First-principles data

amorphous SiO2 surface at a coverage of 4.1 OH per nm², C atom (in C6H16NSi; bonded to H, N and 2 C; one of 2 alike) of reacted SiH3(NiPr2) (split into C6H16NSi (on O) and H (on Si)), coverage 0.69 per nm²
functional: PBEsol ΔSCF on r2SCAN+rVV10 geometries
remark: not checked against measurements; one small patch, and a learned potential made the glass; the surface is metastable, as it has a lower form; other products may be lower
core-level C 1s binding-energy shift (relative to C bonded to H, N and 2 C in gaseous SiH3(NiPr2)): 0.12 eV